Formula & Functional & Overall uniaxial spin fraction at the conduction band minimum in r²SCAN [%] & Valley splitting at the valence band maximum (r2SCAN) [meV] \\
\hline
half-Heusler HfPtPb & r2SCAN with spin-orbit coupling & 33 & 0.000 \\